Simulation summary

1. NiPd3Sb8 in R-3: r2SCAN electrons per atom (filled shells, Ni 3d) 8.9, band centre from the Fermi level (filled shells, Ni 3d) -2.31 eV, electrons per atom (filled shells, Pd 4d) 9.2, band centre from the Fermi level (filled shells, Pd 4d) -3.77 eV, electrons per atom (filled shells, Sb 5s) 1.7, band centre from the Fermi level (filled shells, Sb 5s) -9.23 eV
2. Ba₂SrCaPt in P4/mmm, no. 123: r2SCAN colour CIELAB (L*) 79, colour CIELAB (a*) -5, colour CIELAB (b*) 30, colour CIELAB (C*) 30
3. AuPuF₆ in P1̄, no. 2: r2SCAN shifted to the HSE06 gap refractive index at long wavelengths 1.85, electronic permittivity 3.41, refractive index at 589 nm 1.94, birefringence at long wavelengths 0.232, birefringence at 589 nm 0.358, onset of direct absorption at 1 per μm 2.53 eV
4. Ti3Rh4Cu in R-3m: r2SCAN field gradient Vzz (Cu) -0.28 ×10²¹ V/m², field gradient's asymmetry (Cu) 0.00, quadrupole coupling size (Cu) 1.51 MHz, highest NQR line (Cu) 0.755 MHz
5. C₁₀H₁₈N₂O₈Zn in P2₁/c, no. 14: r2SCAN+rVV10 volume 9.0 Å³ per atom
6. Zr3Co2Al5 in P4/mbm: r2SCAN largest spin moment within a sphere 0.25 μB, mean spin splitting in the top 1 eV of filled states 0.023 eV, mean spin splitting in the bottom 1 eV of empty states 0.022 eV
7. CsTlTiI₆ in P312, no. 149: r2SCAN+rVV10 field gradient Vzz (Ti) -0.34 ×10²¹ V/m², field gradient's asymmetry (Ti) 0.00, quadrupole coupling size (Ti) 2.00 MHz, highest NQR line (Ti) 0.429 MHz, field gradient Vzz (I) 28.7 ×10²¹ V/m², field gradient's asymmetry (I) 0.39
8. Sc₂OI₃ in C2/m, no. 12: r2SCAN+rVV10 mean Bader charge (Sc) 1.71 e, mean Bader charge (O) -1.45 e, mean Bader charge (I) -0.66 e
9. KMnVBr6 in C2/c: r2SCAN+U+rVV10 Curie temperature 8.3 K, mean field temperature 24 K, Curie Weiss temperature 16 K, magnon bandwidth 8.9 meV
10. Ag₃Mn₃VSe₈ in R3̄m, no. 166: HSE06 calculated gap of one spin 2.20 eV
11. CaPbHgO₄ in P2/m, no. 10: r2SCAN energy above hull 37 meV/atom, cohesive energy 3.87 eV/atom, density 8.68 g/cm³, formation energy with spin-orbit coupling -1.441 eV/atom
12. C₇H₄CuN₄O₃ in P1̄, no. 2: r2SCAN+rVV10 effective density of valence states at 300 K 1.3e+20 per cm³, distance to the next valence band of its spin 0.33 eV, distance to the valence top of the other spin 0.05 eV